DFT results

gaseous AsO2(OH)⁺, doublet, cation of: hydroxodioxoarsenic / ωB97X-D3(BJ) / maximum Hirshfeld spin population (α − β) of one monoatomic oxygen ligand on the central arsenic 0.93 / Hirshfeld spin population of the OH ligand 0.01